DFT (r2SCAN) run on half-Heusler TiPtSn in F-43m finished: calculated bandgap = 0.98 eV